Computed values

PBEsol predicts that ordered Mg$_{3}$Pd$_{4}$Sb$_{0.5}$As$_{0.5}$ in P2/m, #10 (-0.5% isotropic strain within the (001) plane) has a calculated band gap of 0.00 eV.
PBEsol+DMFT predicts that Au2 Mn1 Pt9 in P4/mmm, #123 (+0.75% isotropic strain within the (100) plane) has a calculated band gap of 0.00 eV.
PBEsol+SOC predicts that Fe1 Mn1 O3 in P2$_{1}$/m, #11 (under 12 GPa) has a calculated band gap of 0.00 eV.
WC gives MoNi5 in P-62m a calculated band gap of 0.00 eV.
PBEsol gives As1 Cs2 F6 Na1 in Fm$\bar{3}$m, #225 a calculated band gap of 4.57 eV.
GW (G0W0 from HSE06) predicts that Al1 Cd1 Cu1 Se3 in Cm, #8 has a calculated band gap of 1.40 eV.
r²SCAN predicts that ordered In$_{0.6}$Ga$_{0.4}$P$_{0.4}$As$_{0.6}$ in R3m, #160 has a calculated band gap of 0.25 eV.
sX-LDA predicts that C4H4I2ZnN2 in Imma (at 3 GPa) has a calculated band gap of 2.03 eV.
MS1 predicts that As1 O16 P2 Sb1 Sc4 in Immm, #71 has a calculated band gap of 1.56 eV.
optB86b-vdW predicts that Ga5 Rh1 U1 in P4/mmm, #123 (uniaxial strain ε = +1.6% along [100]) has a calculated band gap of 0.00 eV.
HSE06 predicts that InGa5AsSb5 in P3m1 has a calculated band gap of 0.61 eV.
PBEsol gives ZnPo in P63mc a calculated band gap of 0.00 eV.